DFT results

Crystal; Case; Theory; Remark; CTL (+1/0) relative to the o-Hf0.5Zr0.5O2 VBM [eV]
O vacancy in the interfacial region of orthorhombic Hf0.5Zr0.5O2(100) on amorphous Al2O3; 0.7 Å into the amorphous Al2O3 from interface 1; HSE06; "one site in one model; the glass itself may hold the carrier; this method missed its lab check"; 4.76